{"compound": "In4HgTe3", "space_group": "P2/c", "system": "Bi substitutional on Te (site 2 of 3), 1/12 substitution", "method": "r2SCAN+SOC", "D(E) averaged from about 0.4 eV below to about 0.4 eV above EF [states/eV per atom]": 0.360}
{"compound": "YCu3O4", "space_group": "Pm-3n", "system": "neutral Y monovacancy, 32-site supercell", "method": "HSE06 hybrid DFT", "D(E) averaged from about 0.4 eV below to about 0.4 eV above EF [states/eV per atom]": 0.346}
{"compound": "Ba8Pt3Pd2", "space_group": "C2/m", "method": "r2SCAN meta-GGA", "D(E) averaged from about 0.4 eV below to about 0.4 eV above EF [states/eV per atom]": 0.515}
{"compound": "ScCu2Al3", "space_group": "P6/mmm", "method": "r2SCAN+SOC", "D(E) averaged from about 0.4 eV below to about 0.4 eV above EF [states/eV per atom]": 0.277}
{"compound": "D024 TiPt3", "system": "Sb substitutional on Pt (site 1 of 2), 1/24 substitution", "method": "HSE06 hybrid DFT", "D(E) averaged from about 0.4 eV below to about 0.4 eV above EF [states/eV per atom]": 0.360}
{"compound": "Ti2GaC", "space_group": "R-3m", "system": "neutral C-on-Ga antisite, 64-site supercell", "method": "r2SCAN meta-GGA", "D(E) averaged from about 0.4 eV below to about 0.4 eV above EF [states/eV per atom]": 0.381}
{"compound": "La5Sn3I", "space_group": "P6_3/mcm", "method": "HSE06 hybrid DFT", "D(E) averaged from about 0.4 eV below to about 0.4 eV above EF [states/eV per atom]": 0.688}
{"compound": "LaAg8Cu4", "space_group": "C2/m", "method": "r2SCAN meta-GGA", "D(E) averaged from about 0.4 eV below to about 0.4 eV above EF [states/eV per atom]": 0.342}
{"compound": "NiCu15", "space_group": "P-6m2", "system": "neutral Cu monovacancy (site 3 of 5), 48-site supercell", "method": "r2SCAN+rVV10", "D(E) averaged from about 0.4 eV below to about 0.4 eV above EF [states/eV per atom]": 0.357}
{"compound": "ScPd2AgGa2", "space_group": "P-3m1", "system": "neutral Pd-on-Ga antisite, 36-site supercell", "method": "r2SCAN meta-GGA", "D(E) averaged from about 0.4 eV below to about 0.4 eV above EF [states/eV per atom]": 0.411}
{"compound": "TaMo4S10", "space_group": "Cm", "method": "TASK", "D(E) averaged from about 0.4 eV below to about 0.4 eV above EF [states/eV per atom]": 0.199}
{"compound": "Zr3Pt2AuAl3", "space_group": "P31m", "method": "mBEEF", "D(E) averaged from about 0.4 eV below to about 0.4 eV above EF [states/eV per atom]": 0.504}
{"compound": "Ba6NiCu", "space_group": "P-31c", "system": "Au substitutional on Ni, 1/4 substitution", "method": "GGA-PBEsol", "D(E) averaged from about 0.4 eV below to about 0.4 eV above EF [states/eV per atom]": 0.977}
{"compound": "Ca2Mg3Pd", "space_group": "R-3m", "system": "Zn substitutional on Mg, doped with 8.33% zinc", "method": "MS-B86bl", "D(E) averaged from about 0.4 eV below to about 0.4 eV above EF [states/eV per atom]": 0.599}
{"compound": "W2Rh3Co3", "space_group": "P-6m2", "system": "neutral interstitial H, 24-site supercell", "method": "BEEF-vdW", "D(E) averaged from about 0.4 eV below to about 0.4 eV above EF [states/eV per atom]": 0.707, "electron spin polarization in an energy window around EF [%]": -8.65, "total spin moment per cell [μB]": 4.388, "maximum local spin moment [μB]": 0.596}
{"compound": "1T-SiTe2", "system": "Cd substitutional on Si, 1/9 substitution", "method": "DFT-LDA", "remark": "doubtful", "D(E) averaged from about 0.4 eV below to about 0.4 eV above EF [states/eV per atom]": 0.431}